Calculated properties

formula, space group, case, observed, method, result
MgIn2SnP4, I-4, -, -, G0W0 with spin-orbit coupling, calculated band gap 1.70 eV
zirconium nitride iodide, #14, temperature: 300, -, r2SCAN+rVV10, "lattice thermal conductivity in r2SCAN with dispersion forces at 300 K in the best direction 9.5 W/(m K); lattice thermal conductivity in its worst direction at 300 K by the Boltzmann equation in r2SCAN 0.43 W/(m K); ratio of the lattice thermal conductivity in r2SCAN with dispersion forces at 300 K in the best direction to that in the worst 22.3; mean lattice thermal conductivity with one isotope of each element at 300 K by the Boltzmann equation in r2SCAN 5.86 W/(m K); mean width of the phonons, as a share of their frequency, in r2SCAN with dispersion forces at 300 K 1.7 %; share of the lattice thermal conductivity that is tunnelling between modes at 300 K by the Boltzmann equation in r2SCAN 3 %"
Ca1 Li2 Mg3, #191, -, -, r²SCAN, "highest vibration at Γ, without the longitudinal shift 376 cm⁻¹; lowest optical vibration 65 cm⁻¹; frequency of Ca in step with its own copies 108 cm⁻¹"
Ce1 O6 Th2, #139, -, -, r2SCAN+rVV10, calculated band gap 2.11 eV
Cl1 N1 Sc2, #194, -, -, r2SCAN+rVV10, net moment 0.00 μB/atom
defect chalcopyrite CdAl2S4, I-4, -, density 3 g/cm³, r2SCAN+D4, density 3.12 g/cm³; energy above competing phases -31 meV/atom
RbScS2, R-3m, -, -, r²SCAN, density 3.32 g/cm³; energy above competing phases -44 meV/atom; cohesive energy 4.67 eV/atom
Hg2Nb2O7, Fd-3m, -, band gap 1.8 eV (n-type electrode), HSE, calculated band gap 2.05 eV
disilicon dinitride oxide, #36, -, -, r²SCAN, ratio of the lattice thermal conductivity in r2SCAN at 300 K in the best direction to that in the worst 1.3; lattice thermal conductivity in r2SCAN at 300 K in the worst direction 76.11 W/(m K)
Li2ReRu2Ir3, P-6m2, -, -, r²SCAN, density 14.76 g/cm³; energy above competing phases 105 meV/atom; cohesive energy 5.71 eV/atom; states at Fermi level 0.83 per eV per atom
As1 O3 Th2, #12, -, -, r²SCAN, volume 16.9 Å³/atom
zinc-blende calcium monotelluride, -, -, "CaTe (B1, Fm-3m): density 4.33 g/cm³; CaTe (Fm-3m): cohesive energy 662 kJ/mol, or 3.43 eV per atom (heats of formation)", r2SCAN+rVV10, density 3.19 g/cm³; cohesive energy 3.96 eV/atom
Al2 Hg1 S4, #82, -, -, DD-r2SCANH with spin-orbit coupling, excess of the least direct gap over the band gap by DD-r2SCANH 0.09 eV
BaInSbO, Pmn21, -, -, r²SCAN, net moment 0.00 μB/atom
Te3 Tl4, #139, -, -, "the learned potential PET-MAD, at its own relaxed structure and not DFT's", "volume, as a learned potential alone relaxes it 36.15 Å³ per atom; formation energy, as a learned potential alone relaxes it -0.318 eV per atom; energy above rivals, as a learned potential alone relaxes it 39 meV per atom"
WC-type zirconium monosulfide, #187, -, -, r2SCAN+rVV10, energy of formation -1.91 eV/atom